Computed values

Mg₁₃AlTe₇Se₇ (space group R3)
functional: HSEsol
theoretical density: 3.66 g/cm3
decomposition energy ΔE_d (compound minus competing phases): 79 meV atom⁻¹

Be₂SiC₂ (space group Pmm2)
functional: r2SCAN
theoretical density: 2.84 g/cm3
decomposition energy ΔE_d (compound minus competing phases): 33 meV atom⁻¹
cohesive energy of the solid: 5.76 eV/atom

GdZr₆NbO₁₆ (space group P1)
functional: r2SCAN
theoretical density: 6.10 g/cm3
cohesive energy of the solid: 7.38 eV/atom

Li₂CuAl (space group F4̄3m)
functional: r2SCAN
theoretical density: 3.19 g/cm3
decomposition energy ΔE_d (compound minus competing phases): 9 meV atom⁻¹
cohesive energy of the solid: 2.83 eV/atom
total DOS at the Fermi energy: 0.31 per eV per atom

Hf₂Bi (space group I4/mmm)
functional: r2SCAN
theoretical density: 13.73 g/cm3
decomposition energy ΔE_d (compound minus competing phases): 43 meV atom⁻¹
cohesive energy of the solid: 5.17 eV/atom
total DOS at the Fermi energy: 0.70 per eV per atom

Hf₂TlSi₂Sb₂ (space group I4/mmm)
functional: r2SCAN
theoretical density: 8.81 g/cm3
decomposition energy ΔE_d (compound minus competing phases): 113 meV atom⁻¹
cohesive energy of the solid: 4.56 eV/atom
total DOS at the Fermi energy: 0.42 per eV per atom

CsSmS₂ (space group P6₃/mmc)
functional: r2SCAN+rVV10
theoretical density: 4.83 g/cm3
decomposition energy ΔE_d (compound minus competing phases): -156 meV atom⁻¹

BaY4Ge5 (space group Cmcm)
functional: r2SCAN
theoretical density: 5.46 g/cm3
decomposition energy ΔE_d (compound minus competing phases): 26 meV atom⁻¹
cohesive energy of the solid: 4.69 eV/atom
total DOS at the Fermi energy: 0.42 per eV per atom

Ni₂FeO₄ (space group Fd3̄m)
functional: r2SCAN
theoretical density: 5.73 g/cm3
decomposition energy ΔE_d (compound minus competing phases): -10 meV atom⁻¹
cohesive energy of the solid: 4.98 eV/atom
total DOS at the Fermi energy: 0.37 per eV per atom

CsBaBi₂Nb₃O₁₂ (space group R32)
functional: PBEsol
theoretical density: 5.60 g/cm3
decomposition energy ΔE_d (compound minus competing phases): 87 meV atom⁻¹

D024 ZrPd₃
functional: r2SCAN
theoretical density: 10.65 g/cm3
decomposition energy ΔE_d (compound minus competing phases): -140 meV atom⁻¹
cohesive energy of the solid: 5.34 eV/atom
total DOS at the Fermi energy: 0.19 per eV per atom

K₂Ba₃Hf₂O₅ClF₅ (space group P4/nmm)
functional: r2SCAN
theoretical density: 5.59 g/cm3
decomposition energy ΔE_d (compound minus competing phases): 32 meV atom⁻¹
cohesive energy of the solid: 5.83 eV/atom

Sc₂Hf₈Sn₂N₉ (space group R3̄m)
functional: r2SCAN
theoretical density: 11.28 g/cm3
decomposition energy ΔE_d (compound minus competing phases): 47 meV atom⁻¹
cohesive energy of the solid: 6.88 eV/atom
total DOS at the Fermi energy: 0.24 per eV per atom

Ni₃₇Os₂O₄₀ (space group P1)
functional: r2SCAN+U
theoretical density: 7.19 g/cm3
decomposition energy ΔE_d (compound minus competing phases): 68 meV atom⁻¹

U2Pt2Sn (space group P42/mnm)
functional: r2SCAN
theoretical density: 14.51 g/cm3
decomposition energy ΔE_d (compound minus competing phases): -31 meV atom⁻¹
cohesive energy of the solid: 5.94 eV/atom
total DOS at the Fermi energy: 0.77 per eV per atom

VMoAs22Te12Se24 (space group P1)
functional: r2SCAN+rVV10
theoretical density: 5.59 g/cm3
decomposition energy ΔE_d (compound minus competing phases): 24 meV atom⁻¹
cohesive energy of the solid: 3.02 eV/atom

Co₄B₆O₁₃ (space group I4̄3m)
functional: r2SCAN+U
theoretical density: 4.02 g/cm3
decomposition energy ΔE_d (compound minus competing phases): -37 meV atom⁻¹

Ba₃SnSi₃Se (space group Cmce), nonmagnetic calculation
functional: r2SCAN+rVV10
theoretical density: 4.57 g/cm3
cohesive energy of the solid: 4.39 eV/atom

Bi₈Ge₆O₂₃ (space group P1)
functional: r2SCAN+rVV10
theoretical density: 7.25 g/cm3
decomposition energy ΔE_d (compound minus competing phases): 31 meV atom⁻¹
cohesive energy of the solid: 4.58 eV/atom

InSnNb2S4 (space group P3m1)
functional: r2SCAN
theoretical density: 5.32 g/cm3
decomposition energy ΔE_d (compound minus competing phases): 81 meV atom⁻¹
cohesive energy of the solid: 4.74 eV/atom
total DOS at the Fermi energy: 0.45 per eV per atom

BaCuP (space group P6₃/mmc)
functional: r2SCAN
theoretical density: 5.50 g/cm3
decomposition energy ΔE_d (compound minus competing phases): -59 meV atom⁻¹
cohesive energy of the solid: 3.99 eV/atom
total DOS at the Fermi energy: 0.11 per eV per atom

GdZn₇Ni₁₁AlO₃₂ (space group Cm)
functional: r2SCAN+U
theoretical density: 5.80 g/cm3
decomposition energy ΔE_d (compound minus competing phases): 100 meV atom⁻¹

HfAl₂ (space group I4₁/amd)
functional: r2SCAN
theoretical density: 7.39 g/cm3
cohesive energy of the solid: 5.02 eV/atom
total DOS at the Fermi energy: 0.24 per eV per atom
measured: HfAl2 (P63/mmc): density = 7.532 g/cm³ (X-ray)

SiBCP (space group Pmn2₁)
functional: r2SCAN+rVV10
theoretical density: 3.08 g/cm3
cohesive energy of the solid: 5.93 eV/atom

Zr₂N₂Po (space group P2₁/m)
functional: r2SCAN
theoretical density: 7.29 g/cm3
decomposition energy ΔE_d (compound minus competing phases): 22 meV atom⁻¹
cohesive energy of the solid: 6.17 eV/atom

Sr2HfTe4 (space group Pbam)
functional: r2SCAN+rVV10
theoretical density: 5.92 g/cm3
cohesive energy of the solid: 4.44 eV/atom

Bi7Cu11Sb5S23 (space group Pm)
functional: r2SCAN
theoretical density: 5.67 g/cm3
decomposition energy ΔE_d (compound minus competing phases): 51 meV atom⁻¹
cohesive energy of the solid: 3.34 eV/atom
total DOS at the Fermi energy: 0.12 per eV per atom

Th(CN₂)₂ (space group R3̄)
functional: r2SCAN
theoretical density: 3.59 g/cm3
decomposition energy ΔE_d (compound minus competing phases): 122 meV atom⁻¹
cohesive energy of the solid: 6.42 eV/atom

NaHgCl3 (space group Pnma)
functional: r2SCAN+rVV10
theoretical density: 4.24 g/cm3
decomposition energy ΔE_d (compound minus competing phases): 46 meV atom⁻¹
cohesive energy of the solid: 2.48 eV/atom

Mg₃WO₆ (space group Ia3̄)
functional: r2SCAN
theoretical density: 5.47 g/cm3
decomposition energy ΔE_d (compound minus competing phases): 43 meV atom⁻¹
cohesive energy of the solid: 5.75 eV/atom

KHf₄Nb₂N₉ (space group C2)
functional: revTPSS
theoretical density: 7.05 g/cm3

AgCuHgSiSe₄ (space group I4̄)
functional: r2SCAN
theoretical density: 6.18 g/cm3
decomposition energy ΔE_d (compound minus competing phases): 8 meV atom⁻¹
cohesive energy of the solid: 3.08 eV/atom